Calculated properties

- HZO (HfZrO₄) in No. 7, F replacing O (FO), polar orthorhombic phase, Hf and Zr in alternate (001) planes, charge 0, spin 1/2, on the O site with 1 Hf and 2 Zr at a mean 2.11 Å, about C1 symmetry, nucleus: O with 2 Hf at 2.13 to 2.18 Å and 2 Zr at 2.14 to 2.18 Å, 2.18 Å from the atom with the most spin: HSE06 ¹⁷O hyperfine coupling (Axx + Ayy + Azz)/3 -1.69 MHz, anisotropic ¹⁷O hyperfine coupling constant b (A∥ = a + 2b) -6.50 MHz, ¹⁷O CQ -0.79 MHz, η 0.64, local spin population from Voronoi analysis 0.078 electrons, p-orbital spin population in the atom's PAW sphere 0.019 electrons
- α-aluminum oxide in No. 167, Ge-vacancy pair (GeAl–VO), charge 0, spin 1/2, about C1 symmetry, nucleus: O with 3 Al at 1.84 to 1.97 Å and 1 Ge at 1.95 Å, 1.95 Å from the atom with the most spin: HSE06 ¹⁷O hyperfine coupling (Axx + Ayy + Azz)/3 -56.2 MHz, anisotropic ¹⁷O hyperfine coupling constant b (A∥ = a + 2b) -7.83 MHz, local spin population from Voronoi analysis 0.046 electrons, spin-up minus spin-down s occupation in the atom's PAW sphere 0.006 electrons, p-orbital spin population in the atom's PAW sphere 0.034 electrons
- alpha-quartz silica in No. 154, Al-Cu pair (Al(Si)–Cuᵢ), charge -1, spin 1/2, about C2 symmetry, nucleus: O with 2 Si at 1.59 to 1.65 Å, 3.54 Å from the atom with the most spin, mean of 2 alike: r2SCAN on HSE06 geometries (remark: this charge is never the stable one; in a test radical the isotropic part was over 25% off the all-electron value) ¹⁷O hyperfine coupling (Axx + Ayy + Azz)/3 -11.2 MHz, anisotropic ¹⁷O hyperfine coupling constant b (A∥ = a + 2b) -1.99 MHz
- monoclinic hafnia in No. 14, Mo interstitial (Moᵢ), charge -1, spin 1/2, about C1 symmetry, nucleus: O with 4 Hf at 2.12 to 2.33 Å and 1 Mo at 2.36 Å, 2.36 Å from the atom with the most spin: DD-PBE0 on HSE06 geometries ¹⁷O hyperfine coupling (Axx + Ayy + Azz)/3 -14.4 MHz, anisotropic ¹⁷O hyperfine coupling constant b (A∥ = a + 2b) 1.06 MHz, ¹⁷O CQ -1.53 MHz, local spin population from Voronoi analysis 0.029 electrons
- zircon-type hafnium silicate, oxygen divacancy (VO–VO), charge -3, spin 1/2, about C1 symmetry, nucleus: O with 1 Si at 1.62 Å and 2 Hf at 2.17 to 2.36 Å, 3.7 Å from the atom with the most spin: r2SCAN on HSE06 geometries (remark: in a test radical the isotropic part was over 25% off the all-electron value) ¹⁷O hyperfine coupling (Axx + Ayy + Azz)/3 -14.4 MHz, anisotropic ¹⁷O hyperfine coupling constant b (A∥ = a + 2b) -1.78 MHz
- bixbyite In2O3 in Ia-3, Mg on In's site next to a vacancy of In, charge -1, spin 1/2, on the In site with 6 O at a mean 2.18 Å and the In site with 6 O at a mean 2.19 Å, about C1 symmetry, nucleus: O with 1 Mg at 2.15 Å and 3 In at 2.17 to 2.20 Å, 2.78 Å from the atom with the most spin: r2SCAN on HSE06 geometries (remark: in a test radical the isotropic part was over 25% off the all-electron value) ¹⁷O hyperfine coupling (Axx + Ayy + Azz)/3 -6.37 MHz, anisotropic ¹⁷O hyperfine coupling constant b (A∥ = a + 2b) -3.85 MHz
- β-gallium(III) oxide in No. 12, Ni replacing Ga (NiGa), charge -1, spin 1, on the Ga site with 6 O at a mean 2.00 Å, about Cs symmetry, nucleus: O with 2 Ga at 1.80 Å and 1 Ni at 2.01 Å, 2.01 Å from the atom with the most spin: DD-PBE0 on HSE06 geometries ¹⁷O hyperfine coupling (Axx + Ayy + Azz)/3 -28.5 MHz, anisotropic ¹⁷O hyperfine coupling constant b (A∥ = a + 2b) -3.30 MHz, ¹⁷O CQ 6.50 MHz, local spin population from Voronoi analysis 0.029 electrons
- IGZO (InGaZnO₄) in No. 10, Cr replacing Ga (CrGa), Ga and Zn ordered in rows, charge +1, spin 1, about Cs symmetry, nucleus: O with 1 Cr at 1.81 Å, 1 Ga at 1.95 Å and 1 Zn at 2.06 Å, 1.81 Å from the atom with the most spin, mean of 2 alike: DD-PBE0 on HSE06 geometries ¹⁷O hyperfine coupling (Axx + Ayy + Azz)/3 1.97 MHz, anisotropic ¹⁷O hyperfine coupling constant b (A∥ = a + 2b) -5.36 MHz, ¹⁷O CQ 6.14 MHz, local spin population from Voronoi analysis 0.009 electrons